First-principles data

When the Mg_Al–Ge_Al complex in wurtzite AlN (charge -1, spin 1/2, about C1 symmetry, nucleus: Al with 4 N at 1.83 to 1.91 Å, 3.21 Å from the atom with the most spin) is calculated with PBEsol on HSE06 geometries (remark: this charge is never the stable one), the ²⁷Al quadrupolar coupling constant is -4.66 MHz and the net spin within the atom's Voronoi cell is 0.010 electrons. We ran r2SCAN on an O atom (bonded to 1 In and 2 Zn; 3.12 Å from the defect) at an O vacancy holding one H (charge -1; as H on metal; the missing O was bonded to 1 In and 2 Zn; nearest metals Zn at 1.8 Å, In at 2.4 Å, Zn at 2.4 Å, In at 3.4 Å and Zn at 3.7 Å) in amorphous In-Zn oxide (In:Zn = 1:1) (remark: not checked against measurements; a learned potential made the glass; it may ionize in a larger cell; metals trap two of the electrons, and in HSE06 such forms are almost never as stable as charge +1; without the cell's charged background, about 0.2 eV higher per unit of positive charge; with the core hole its sign may differ) and found that its O 1s XPS binding energy shift (initial-state approximation) referenced to the mean of all O sites in the defect-free film is -0.09 eV and its initial-state oxygen 1s core-electron binding energy minus that of the same atom without the defect is 0.27 eV. When an N atom (bonded to 3 Si at 1.85 to 1.87 Å and 1 Se at 1.93 Å; bonded to the added Se; 3.4 Å into the amorphous Si3N4 from the interface) at an N dangling bond (backed by two Si) with Se in place of the N (charge +2; 5.3 Å into the amorphous Si3N4 from the interface) in a stack of SiO₂/Si₃N₄ is calculated with r2SCAN ΔSCF on HSE06 geometries (remark: atoms' shifts narrowly missed their lab check; one small model of the interface), the XPS binding-energy shift of N 1s from the same atom's defect-free value is 2.32 eV. We ran harmonic transition-state theory on r2SCAN+rVV10//rev-vdW-DF2 on the step HCOOH* → HCO* + OH* on the (111) surface of iridium precovered with 1.2 (EtCp) per nm² (1.61 nm² cell) (remark: the same calculation in rev-vdW-DF2 missed its lab check on clean surfaces' barriers; any barrier to entering the layer is left out) and found that its base-10 logarithm of the reaction probability per incident gas molecule at 300 °C, if not blocked by the layer is -0.1. When the band of the symmetric Mo-O stretch of O bonded to In and Mo (one mode per cell) at the reacting site after the step MoO2Cl2 → MoO2Cl* + Cl* on bare InP(110) surface with no adsorbates (1.5 nm² cell) is calculated with PBEsol (remark: not checked against measurements; the product may have lower forms; rough, from few k-points), the sum of the two in-plane components of the infrared intensity per cell is 730 km/mol. When a Gd dopant on a Ge site in α-GeSe (Δμi = 0 for all elements, relative to the elemental phases) is calculated with HSE06 (remark: the guest's 4f shell is frozen; not checked against measurements), the defect formation energy E^f for a mid-gap Fermi level is -3.77 eV, the stable charge state q at midgap EF is 1 e and the formation energy at the VBM for charge state +1 is -4.45 eV. When a Re_Zr center in ZrHfO₄ [P-1] (an ordered alloy) is calculated with r2SCAN with HSE06 band edges, the zero-phonon line for hole capture in charge state 0 is 2.99 eV, the Franck–Condon relaxation energy on hole trapping by the 0 charge state is 1.32 eV, the mean phonon energy Eph for capture of a hole by the 0 charge state is 51 meV, the lower-bound estimate of the Huang–Rhys parameter S for hole trapping in charge state 0 is 25.6, the classical NMP hole-capture barrier (initial charge state 0) is 0.54 eV and the PL band width W(300 K) for hole capture by the 0 state is 0.70 eV. When a Pb_Zn center in wurtzite ZnO [P6₃mc] (neutral, 1e20 defects/cm³, averaged over directions) is calculated with r2SCAN + T-matrix and Boltzmann transport (remark: this method missed its lab check), the loss of lattice thermal conductivity (LTC) at 300 K is 48 % and the excess thermal resistivity at 300 K is 19 m K/kW. We ran optB88-vdW//rev-vdW-DF2 on SiH₃Cl* → SiH₃* + Cl* on the Si-terminated tetragonal WSi₂(112) surface with 4.8 CH₃/nm² preadsorbed (1.24 nm² cell) (remark: the same calculation in rev-vdW-DF2 missed its lab check on clean surfaces' barriers; the barrier may be too high, as the path starts above the reactants' lowest state; the surface itself rearranges; the layer rearranges into a higher form than its reference, and a lower one may exist; DFT didn't follow the whole path) and found that its Ea from the adsorbed reactant is 1.53 eV, its Ea,rev (from separately adsorbed products) is 1.18 eV and its transition-state energy referenced to the vapour-phase reactant is 1.22 eV. When an O atom (bonded to 2 Si at 1.64 to 1.65 Å with an angle of 157°; 3.5 Å from the defect's centre; 1.8 Å into the amorphous SiO2 from the interface) at a Ge dangling bond (backed by two Ge and one Si) (charge 0; spin moment 1 μB; 0.5 Å into the Si0.25Ge0.75 from the interface) in a stack of SiO₂ film on a relaxed Si₀.₂₅Ge₀.₇₅(001) substrate is calculated with HSE06 ΔSCF (remark: atoms' shifts narrowly missed their lab check; one small model of the interface; the alloy is an ordered stand-in; the mean of any spin-split line), the XPS binding-energy shift of O 1s from the same atom's defect-free value is -0.04 eV. We ran rev-vdW-DF2//r2SCAN+rVV10 on the etch step (*N)SiF3 + HF(g) + H2O(g) → *NH + H2O(g) + SiF4(g) (HF breaking the last Si-N back bond, with H2O as the proton's relay; once the site has reacted with 2 HF; the site also has a dative bond to *NH2) on amorphous Si3N4 with 4.3 NH2 and 4.3 NH per nm² (at the Si that starts bonded to F at 1.61, F at 1.61, F at 1.63, N at 1.72 and N at 2.15 Å, whose 1.72 Å bond breaks, 1.16 nm² cell) (remark: r2SCAN+rVV10 missed its lab check on barriers; a higher saddle may lie on the way; its edge-sharing tetrahedra may be unusually reactive; one patch of a glass that a learned potential made; one site of one small amorphous model; the surface is metastable, as it has a lower form) and found that its activation barrier relative to the adsorbed reactants is 1.54 eV. We ran binary-encounter-Bethe (BEB) theory on Hartree-Fock orbitals with an ωB97M-V threshold on gaseous Si(SH)4 (name: tetrakis(sulfanyl)silane) (remark: this method missed its lab check) and found that its peak value of the total electron ionisation cross-section Q_ion is 18.3 Å². We ran HISS on a regular Si-Si bond with added H and OH near the interface of SiO2 on Si0.5Ge0.5(001) strained to Si (1.6 Å into the Si0.5Ge0.5 from interface 1) (remark: one site in one model; a lower structure may be missing; its rebonding leaves an atom further out short of a bond; its depth differs with its charge; not checked against measurements) and found that its binding energy (positive if bound) relative to a free H atom and a free OH radical (charge +1 before and after) is 6.31 eV. When a Zr_Si center in hexagonal Ti₃SiC₂ [P6₃/mmc] is calculated with PBEsol on r2SCAN geometries (remark: not checked against measurements), the dissolution energy of Zr with elemental bulk Zr and Si as reference states is 1.63 eV. When the reaction Si₂H₆* + Br* → SiH₃SiH₂* + HBr* on Si-terminated Mo₃Si(110) precovered with 7.4 Br per nm² (1.35 nm² cell) is calculated with rev-vdW-DF2 (remark: not checked against measurements; the layer rearranges into a higher form than its reference, and a lower one may exist; an adsorbed state may be short-lived), the reaction energy relative to isolated adsorbed species, without coadsorbate interactions is 0.27 eV. When the Si_Zr–Hf_Zr complex in baddeleyite (ZrO₂) (charge 0, atom: Si with 4 O at 1.64 to 1.71 Å, part of the defect) is calculated with r2SCAN, the Si Bader charge q (ground state) is 3.15 e. When one N2 molecule in HfAl₂O₅ (amorphous) (at one cell's bottleneck, in a ring of 4 Al, 1 Hf and 5 O atoms, centred 1.92 Å from the nearest atom of the undisturbed glass, closest contact N to Hf 2.29 Å) is calculated with PBE0-D3(BJ) on r2SCAN+rVV10 geometries (remark: not checked against measurements; a learned potential made the glass; for the intact gas, which may also react with the glass), the permeation barrier (highest point on the lowest-barrier path through the glass, relative to the free gas) is 4.34 eV. When an O atom (bonded to 2 Ga and 1 Zn; 3.20 Å from the defect) at an O vacancy holding one H (charge -1; as H on metal; the missing O was bonded to 1 In, 1 Ga and 1 Zn; nearest metals Ga at 1.7 Å, In at 2.0 Å, Zn at 2.2 Å, Ga at 3.2 Å and Ga at 3.7 Å) in amorphous In-Ga-Zn oxide (In:Ga:Zn = 1:4:1) is calculated with LAK on r2SCAN geometries (remark: such values missed their lab check; a learned potential made the glass; metals trap two of the electrons, and in HSE06 such forms are almost never as stable as charge +1), the electric quadrupole coupling constant C_Q of the O-17 nucleus is 5.57 MHz. When a Zn atom (with a share of the trapped electrons; neighbours O at 1.99, 2.02 and 2.26 Å; nearest metal Ga at 2.41 Å; 2.09 Å from the defect) at an O vacancy (charge 0; the missing O was bonded to 2 Ga and 2 Zn; nearest metals Zn at 2.1 Å, Ga at 2.2 Å, Ga at 2.2 Å, Zn at 2.3 Å and Ga at 3.5 Å) in a-Ga-Zn-O (cation ratio Ga:Zn = 2:1) is calculated with r2SCAN ΔSCF (remark: not checked against measurements; a learned potential made the glass), the Zn 2p chemical shift in binding energy, referenced to the average of all Zn sites in the defect-free film is 0.03 eV. We ran r2SCAN with HSE06 band edges on a Ni_B center in monoclinic Al₇BN₈ [Cm] (an ordered alloy) (remark: less sure for a partly filled d or f shell; the host's gap may be too narrow; this method missed its lab check) and found that its (0/1+) donor level above the valence band is 0.56 eV, its (0/1+) donor level below the conduction band is 4.53 eV, its (1−/0) acceptor level above the valence band is 2.11 eV, its (1−/0) acceptor level below the conduction band is 2.97 eV, its (2−/1−) double acceptor level above the valence band is 4.21 eV and its (2−/1−) double acceptor level below the conduction band is 0.87 eV. We ran r2SCAN ΔSCF on r2SCAN+rVV10 geometries on a C atom (in C4HF6; bonded to 2 F and C, and to O of the surface) of reacted hexafluorobutadiene (turned into C4HF6 (with H from the slab, on Hf and O)) on hydroxyl-covered monoclinic HfO₂(001) with a bridging OH density of 7.6 × 10¹⁴ cm⁻² (coverage 0.95 per nm²) (remark: not checked against measurements; other products may be lower) and found that its BE(C 1s) − BE(C 1s, C bonded to 2 F and C in C₄F₆ gas) is 0.57 eV, its initial-state C 1s binding energy shift with respect to C bound to 2 F and another C in gaseous C₄F₆ is 1.32 eV and its C 1s BE shift due to final-state effects (ref. C bound to 2 F and C in C₄F₆ vapour) is -0.75 eV. We ran r2SCAN on a Rh_Ge center in tetragonal GeO₂ (charge -1, atom: O with 2 Ge at 1.84 to 1.85 Å and 1 Rh at 1.99 Å, 2.0 Å from the defect) and found that its O Bader charge q (ground state) is -1.21 e and its Bader charge difference Δq of O (defective minus pristine crystal) is 0.08 e. We ran r2SCAN with HSE06 band edges on a Ni_Li center in ferroelectric TaLiO₃ (remark: less sure for a partly filled d or f shell; a charge may not be stable; the host's gap is unsure; this method missed its lab check) and found that its (2+/3+) triple donor level above the valence band is 1.64 eV, its (2+/3+) triple donor level below the conduction band is 3.80 eV, its (1+/2+) double donor level above the valence band is 1.66 eV and its (1+/2+) double donor level below the conduction band is 3.78 eV. We ran HSE06 on O_i near the SiO₂/GaN interface, both polar faces of GaN (0.8 Å into the amorphous SiO2 from interface 1, the Ga face, (0001), of GaN against SiO2, bonded to 2 Ga + 1 Si at charge +1, bonded to 1 Ga + 1 Si at charge -2) (remark: one site in one model; the defect moves or rebonds away from this site; this method missed its lab check) and found that its isotropic 17O hyperfine splitting constant of the atom bearing the most spin density, in the -1 charge state is -29.4 MHz. We ran HSE06 on r2SCAN+rVV10 geometries on monoclinic ZrO₂, space group P21/c, with Sr on 6.25% and W on 6.25% of cation sites (stress-free, one quasi-random Zr28Sr2W2O64 cell) (remark: not checked against measurements) and found that its E − E_Pca2_1 is -40.1 meV per formula unit. When the band of the torsion of OH bonded to Si (one mode per cell) at the reacting site before the step O-HfBr3* + H2S → O-HfBr2(SH)* + HBr (earlier: HfBr4 binds at O-H and loses Br as HBr) on (101) surface of α-cristobalite SiO₂ with 4.9 Q³ silanols/nm² (1.6 nm² cell) is calculated with r2SCAN+rVV10 (remark: such values missed their lab check in r2SCAN+rVV10), the harmonic frequency ω is 489 cm-1 and the harmonic frequency ω of the deuterated analog (D for H) is 351 cm-1. We ran HSE06 on a Ru_Ga center in wurtzite GaN (charge +2, spin 1/2, about Cs symmetry, nucleus: Ga with 4 N at 1.92 to 2.07 Å, 3.19 Å from the atom with the most spin) and found that its CQ(⁶⁹Ga) is 38.8 MHz, its asymmetry parameter of the electric-field-gradient (EFG) tensor is 0.17, its net spin within the atom's Voronoi cell is 0.013 electrons, its integrated s spin density inside the atomic PAW sphere is 0.002 electrons, its p-projected spin magnetization within the atom's PAW sphere is 0.011 electrons and its d-orbital spin population in the atom's PAW sphere is 0.002 electrons. We ran HSE06 on interstitial H near the interface of Al2O3 on cation-terminated In0.5Ga0.5As(001) (7.3 Å into the In0.5Ga0.5As from interface 1, the upper cation-terminated (001) face of In0.5Ga0.5As against Al2O3, bonded to 1 As at charge +1, bonded to 1 Ga at charge -1) (remark: one site in one model; a metastable level; this method missed its lab check; includes rebonding) and found that its ΔQ (0/-1) is 10.8 amu^½ Å. We ran ωB97X-D3(BJ) on the gas-phase insertion Ti(CH3)2Cp2 + SiH2 → Ti(SiH2CH3)(CH3)Cp2 and found that its change in entropy from reactants to products at 298 K and 1 bar is -163.0 J/(mol K) and its vibrational zero-point term in ΔrH is 18.6 kJ/mol. When the reaction Ge-S + HCl → Ge-Cl + H-S of one molecule with one Ge-S bond in GeS₂ (amorphous) (at one 2.35 Å bond picked for a low transition state, with the attacked Ge bonded to 2 S, and the leaving S to 2 Ge at an angle of 83° to the bond) is calculated with PBE0-D3(BJ) on r2SCAN+rVV10 geometries (remark: a learned potential made the glass; the attacked bond doesn't fully break), the calculated supercell bandgap at the Γ point in the transition state is 3.25 eV and the calculated supercell band gap at Γ in the product state is 3.34 eV. We ran CCSD(T)//ωB97X-D3(BJ) on the gas-phase dissociative ionization e⁻ + AcOtBu → OtBu + CH3CO⁺ + 2 e⁻ (parent molecule: tert-butyl acetate) and found that its reaction threshold energy from thermochemistry at 0 K is 11.18 eV. When the reaction Rh(CH2CHCH2)* → Rh* + CH2CHCH2* on Al/Rh-terminated RhAl(110) precovered with 3.0 Cl per nm² (1.01 nm² cell) is calculated with RPBE//rev-vdW-DF2 (remark: this method puts whole depositions too far uphill; the layer rearranges into a higher form than its reference, and a lower one may exist), the reaction energy relative to isolated adsorbed species, without coadsorbate interactions is 0.31 eV.